Computed values

* W2RuPt [P4/mmm]: DFT-r2SCAN (remark: metallic, and in good metals electrons carry most of the heat) electronic thermal conductivity by Wiedemann Franz at 300 K 62 W/(m K), bulk over shear modulus 1.83, longitudinal sound speed 5.55 km/s, transverse sound speed 3.12 km/s, mean sound speed 3.47 km/s, Debye temperature 419 K, minimum lattice thermal conductivity 1.1 W/(m K)
* trigonal Sc6Sn2O [P-3m1]: DFT-r2SCAN (remark: metallic, and in good metals electrons carry most of the heat) electronic thermal conductivity by Wiedemann Franz at 300 K 10 W/(m K), bulk over shear modulus 1.73, longitudinal sound speed 5.58 km/s, transverse sound speed 3.19 km/s, mean sound speed 3.54 km/s, Debye temperature 389 K, minimum lattice thermal conductivity 0.91 W/(m K)